First-principles data

At the r²SCAN level, Sc<sub>2</sub>CuAl (Amm2, No. 38) shows a lattice constant a of 4.256 Å, a lattice constant b of 3.359 Å, a lattice constant c of 10.62 Å, a density of 3.946 g/cm³ and a mean distance to the nearest neighbour of 2.719 Å.
At the r²SCAN level, CaPtPb<sub>2</sub>O<sub>6</sub> (Cmmm, No. 65) (uniaxial strain ∥ [100]: +1.5%) shows a lattice constant a of 7.680 Å, a lattice constant b of 10.63 Å, a lattice constant c of 3.475 Å, a density of 8.728 g/cm³, a mean distance to the nearest neighbour of 2.108 Å and a shortest distance from Pt to its first shell of neighbours of 1.995 Å.
At the r²SCAN level, SrCoAl<sub>6</sub> (P4/mmm, No. 123) shows a lattice constant a of 4.209 Å, a lattice constant c of 8.538 Å, a density of 3.387 g/cm³ and a mean distance to the nearest neighbour of 2.598 Å.
According to HSE06, Cs2Li4Br5Cl (I-42m) (at 1.5 GPa) has a lattice constant a of 5.889 Å, a lattice constant c of 19.01 Å, a density of 3.671 g/cm³, a mean distance to the nearest neighbour of 2.627 Å, a shortest distance from Cs to its first shell of neighbours of 3.590 Å and a longest distance from Cs to its first shell of neighbours of 3.629 Å.